Calculated properties

1. gold tin antimonide (AuSnSb) [Pmn21, #31]: DFT-PBEsol D(E) averaged from about 0.2 eV below to about 0.2 eV above E_F 0.379 states/eV per atom, G_H 24.21 GPa, E_VRH 65.93 GPa, Drude plasma energy ħω_p averaged over directions 4.833 eV, product of resistivity and electron mean free path, averaged over directions 16.59 10⁻¹⁶ Ω m², Poisson's ratio (Voigt–Reuss–Hill average) 0.361